Computed values

| Compound | System | Method | Remark | Impurity segregation energy with respect to the substitutional position in bulk Rh (negative = attractive) [eV] |
|---|---|---|---|---|
| Si-doped Σ7 (321)[-111] symmetric tilt grain boundary in fcc Rh | substituted for Rh where the boundary is most open, one solute atom per 0.81 nm² of grain boundary | r2SCAN meta-GGA | this method missed its lab check | -0.35 |